Within r2SCAN+rVV10, initially bare Ge(100), with buckled dimers (p(2×2)), after adsorbing 12.5 I per nm² (1.28 nm² cell) (remark: a lower structure may exist; a rebuilt layer, which a real surface needn't reach; from a provisional projection) is found to have a mean I-Ge ICOHP for added I bonded to 1 Ge of -4.40 eV and an average covalent bond order ICOBI between I and Ge for newly added I bonded to 1 Ge of 0.91.